DFT results

Crystal  Case  Method  Remark  Result
Se–Ru pair (neutral atoms, isolated)  vs. E_cm, classical scattering on the repulsive part of V(r), lowest state found  scalar-relativistic PBE0  not checked against measurements  transport cross-section σ_tr at E = 100 eV 4.44 Å²; transport cross-section σ_tr at E = 300 eV 2.89 Å²; transport cross-section σ_tr at E = 1000 eV 1.56 Å²; transport cross-section σ_tr at E = 3000 eV 0.829 Å²
an isolated pair of neutral O and V atoms  lowest electronic state found, classical scattering by the repulsive part of the potential, by centre-of-mass energy  scalar-relativistic r²SCAN  not checked against measurements  transport cross-section σ_tr at E = 100 eV 1.95 Å²; transport cross-section σ_tr at E = 300 eV 1.18 Å²; transport cross-section σ_tr at E = 1000 eV 0.576 Å²; transport cross-section σ_tr at E = 3000 eV 0.237 Å²
an isolated pair of neutral He and Si atoms  lowest electronic state found, classical scattering by the repulsive part of the potential, by centre-of-mass energy  scalar-relativistic MP2  not checked against measurements  transport cross-section σ_tr at E = 100 eV 1.11 Å²; transport cross-section σ_tr at E = 300 eV 0.485 Å²; transport cross-section σ_tr at E = 1000 eV 0.144 Å²; transport cross-section σ_tr at E = 3000 eV 0.0414 Å²
Y–Ru pair (neutral atoms, isolated)  vs. E_cm, classical scattering on the repulsive part of V(r), lowest state found  scalar-relativistic PBE0  not checked against measurements  transport cross-section σ_tr at E = 100 eV 4.42 Å²; transport cross-section σ_tr at E = 300 eV 2.98 Å²; transport cross-section σ_tr at E = 1000 eV 1.72 Å²; transport cross-section σ_tr at E = 3000 eV 0.902 Å²
isolated system of two neutral rhenium atoms  vs. E_cm, classical scattering on the repulsive part of V(r), lowest state found  scalar-relativistic r²SCAN  not checked against measurements  transport cross-section σ_tr at E = 100 eV 5.03 Å²; transport cross-section σ_tr at E = 300 eV 3.49 Å²; transport cross-section σ_tr at E = 1000 eV 2.15 Å²; transport cross-section σ_tr at E = 3000 eV 1.28 Å²
an isolated pair of neutral Li and Hf atoms  lowest electronic state found, classical scattering by the repulsive part of the potential, by centre-of-mass energy  scalar-relativistic r²SCAN  not checked against measurements  transport cross-section σ_tr at E = 100 eV 2.13 Å²; transport cross-section σ_tr at E = 300 eV 1.12 Å²; transport cross-section σ_tr at E = 1000 eV 0.506 Å²; transport cross-section σ_tr at E = 3000 eV 0.215 Å²
W–Hg pair (neutral atoms, isolated)  vs. E_cm, classical scattering on the repulsive part of V(r), lowest state found  scalar-relativistic LDA  not checked against measurements  transport cross-section σ_tr at E = 100 eV 5.68 Å²; transport cross-section σ_tr at E = 300 eV 3.75 Å²; transport cross-section σ_tr at E = 1000 eV 2.24 Å²; transport cross-section σ_tr at E = 3000 eV 1.32 Å²
Rb–Te pair (neutral atoms, isolated)  vs. E_cm, classical scattering on the repulsive part of V(r), lowest state found  scalar-relativistic MP2  not checked against measurements  transport cross-section σ_tr at E = 100 eV 5.63 Å²; transport cross-section σ_tr at E = 300 eV 3.42 Å²; transport cross-section σ_tr at E = 1000 eV 1.86 Å²; transport cross-section σ_tr at E = 3000 eV 0.974 Å²
Ca–Ni pair (neutral atoms, isolated)  vs. E_cm, classical scattering on the repulsive part of V(r), lowest state found  scalar-relativistic LDA  not checked against measurements  transport cross-section σ_tr at E = 100 eV 2.96 Å²; transport cross-section σ_tr at E = 300 eV 1.82 Å²; transport cross-section σ_tr at E = 1000 eV 0.994 Å²; transport cross-section σ_tr at E = 3000 eV 0.493 Å²
isolated system of two neutral oxygen atoms  vs. E_cm, classical scattering on the repulsive part of V(r), lowest state found  scalar-relativistic MP2  not checked against measurements; less sure, as one determinant describes the pair poorly; the basis may hold a barely bound electron too tightly  transport cross-section σ_tr at E = 100 eV 1.22 Å²; transport cross-section σ_tr at E = 300 eV 0.696 Å²; transport cross-section σ_tr at E = 1000 eV 0.295 Å²; transport cross-section σ_tr at E = 3000 eV 0.101 Å²
an isolated pair of neutral Rh and Au atoms  lowest electronic state found, classical scattering by the repulsive part of the potential, by centre-of-mass energy  scalar-relativistic LDA  not checked against measurements  transport cross-section σ_tr at E = 100 eV 5.24 Å²; transport cross-section σ_tr at E = 300 eV 3.47 Å²; transport cross-section σ_tr at E = 1000 eV 2.05 Å²; transport cross-section σ_tr at E = 3000 eV 1.16 Å²
Ge–I pair (neutral atoms, isolated)  vs. E_cm, classical scattering on the repulsive part of V(r), lowest state found  scalar-relativistic PBE0  not checked against measurements  transport cross-section σ_tr at E = 100 eV 4.87 Å²; transport cross-section σ_tr at E = 300 eV 3.04 Å²; transport cross-section σ_tr at E = 1000 eV 1.69 Å²; transport cross-section σ_tr at E = 3000 eV 0.884 Å²
Ag–Re pair (neutral atoms, isolated)  vs. E_cm, classical scattering on the repulsive part of V(r), lowest state found  scalar-relativistic PBE0  not checked against measurements  transport cross-section σ_tr at E = 100 eV 5.18 Å²; transport cross-section σ_tr at E = 300 eV 3.40 Å²; transport cross-section σ_tr at E = 1000 eV 2.01 Å²; transport cross-section σ_tr at E = 3000 eV 1.14 Å²
an isolated pair of neutral Ti and Cs atoms  lowest electronic state found, classical scattering by the repulsive part of the potential, by centre-of-mass energy  scalar-relativistic r²SCAN  not checked against measurements  transport cross-section σ_tr at E = 100 eV 4.89 Å²; transport cross-section σ_tr at E = 300 eV 2.95 Å²; transport cross-section σ_tr at E = 1000 eV 1.49 Å²; transport cross-section σ_tr at E = 3000 eV 0.765 Å²
Ti–Mo pair (neutral atoms, isolated)  vs. E_cm, classical scattering on the repulsive part of V(r), lowest state found  scalar-relativistic MP2  not checked against measurements; far from CCSD(T), as second order isn't enough  transport cross-section σ_tr at E = 100 eV 3.58 Å²; transport cross-section σ_tr at E = 300 eV 2.35 Å²; transport cross-section σ_tr at E = 1000 eV 1.33 Å²; transport cross-section σ_tr at E = 3000 eV 0.666 Å²
C–As pair (neutral atoms, isolated)  vs. E_cm, classical scattering on the repulsive part of V(r), lowest state found  scalar-relativistic CCSD(T)  not checked against measurements  transport cross-section σ_tr at E = 100 eV 2.28 Å²; transport cross-section σ_tr at E = 300 eV 1.25 Å²; transport cross-section σ_tr at E = 1000 eV 0.575 Å²; transport cross-section σ_tr at E = 3000 eV 0.242 Å²
Al–Pd pair (neutral atoms, isolated)  vs. E_cm, classical scattering on the repulsive part of V(r), lowest state found  scalar-relativistic LDA  not checked against measurements  transport cross-section σ_tr at E = 100 eV 3.55 Å²; transport cross-section σ_tr at E = 300 eV 2.20 Å²; transport cross-section σ_tr at E = 1000 eV 1.10 Å²; transport cross-section σ_tr at E = 3000 eV 0.527 Å²
Pd–Xe pair (neutral atoms, isolated)  vs. E_cm, classical scattering on the repulsive part of V(r), lowest state found  scalar-relativistic CCSD(T)  not checked against measurements  transport cross-section σ_tr at E = 100 eV 5.38 Å²
an isolated pair of neutral Ge and Sn atoms  lowest electronic state found, classical scattering by the repulsive part of the potential, by centre-of-mass energy  scalar-relativistic Hartree-Fock  not checked against measurements  transport cross-section σ_tr at E = 100 eV 4.56 Å²; transport cross-section σ_tr at E = 300 eV 2.93 Å²; transport cross-section σ_tr at E = 1000 eV 1.64 Å²; transport cross-section σ_tr at E = 3000 eV 0.857 Å²
Fe–Sr pair (neutral atoms, isolated)  vs. E_cm, classical scattering on the repulsive part of V(r), lowest state found  scalar-relativistic LDA  not checked against measurements  transport cross-section σ_tr at E = 100 eV 3.61 Å²; transport cross-section σ_tr at E = 300 eV 2.34 Å²; transport cross-section σ_tr at E = 1000 eV 1.32 Å²; transport cross-section σ_tr at E = 3000 eV 0.674 Å²
an isolated pair of neutral Xe and Re atoms  lowest electronic state found, classical scattering by the repulsive part of the potential, by centre-of-mass energy  scalar-relativistic Hartree-Fock  not checked against measurements  transport cross-section σ_tr at E = 100 eV 6.11 Å²; transport cross-section σ_tr at E = 300 eV 3.89 Å²; transport cross-section σ_tr at E = 1000 eV 2.20 Å²; transport cross-section σ_tr at E = 3000 eV 1.23 Å²
Cr–Ta pair (neutral atoms, isolated)  vs. E_cm, classical scattering on the repulsive part of V(r), lowest state found  scalar-relativistic MP2  not checked against measurements; less sure, as one determinant describes the pair poorly; far from CCSD(T), as second order isn't enough  transport cross-section σ_tr at E = 100 eV 3.72 Å²; transport cross-section σ_tr at E = 300 eV 2.52 Å²; transport cross-section σ_tr at E = 1000 eV 1.49 Å²; transport cross-section σ_tr at E = 3000 eV 0.816 Å²
K–Ag pair (neutral atoms, isolated)  vs. E_cm, classical scattering on the repulsive part of V(r), lowest state found  scalar-relativistic CCSD(T)  not checked against measurements  transport cross-section σ_tr at E = 100 eV 4.10 Å²; transport cross-section σ_tr at E = 300 eV 2.48 Å²; transport cross-section σ_tr at E = 1000 eV 1.35 Å²; transport cross-section σ_tr at E = 3000 eV 0.667 Å²
Fe–W pair (neutral atoms, isolated)  vs. E_cm, classical scattering on the repulsive part of V(r), lowest state found  scalar-relativistic MP2  not checked against measurements; less sure, as one determinant describes the pair poorly; far from CCSD(T), as second order isn't enough  transport cross-section σ_tr at E = 100 eV 3.77 Å²; transport cross-section σ_tr at E = 300 eV 2.57 Å²; transport cross-section σ_tr at E = 1000 eV 1.53 Å²; transport cross-section σ_tr at E = 3000 eV 0.853 Å²